zinc-blende ZnS [F-43m]; HSE06; calculated least direct gap: 3.43 eV [observed: band gap 3.67 eV (zinc-blende, 298 K, direct, optical absorption)]
CsLiGa$_2$Te$_2$Se$_2$ [P2]; r²SCAN+rVV10; calculated least direct gap: 1.48 eV
Hf$_2$N$_2$Te [P4$_2$/mmc]; HSEsol; calculated least direct gap: 1.46 eV; calculated band gap with spin-orbit coupling: 1.18 eV; density: 9.09 g/cm³; energy above competing phases: 35 meV/atom
La$_2$(O$_2$)$_3$ [R-3c]; HSE06; calculated least direct gap: 5.71 eV; calculated band gap with spin-orbit coupling: 5.67 eV
Ge$_2$P$_2$Se$_6$ [R-3]; HSE06; calculated least direct gap: 1.65 eV
BaIn$_2$SiSe$_2$S$_4$ [Fdd2]; HSE06+D3; calculated least direct gap: 3.48 eV; calculated band gap with spin-orbit coupling: 3.44 eV; density: 3.81 g/cm³; energy above competing phases: 83 meV/atom
TlCuF$_3$ [I4/mcm]; HSE06; calculated least direct gap: 3.75 eV
Mo$_2$Sb$_2$O$_{11}$ [R32]; HSE06; calculated least direct gap: 4.68 eV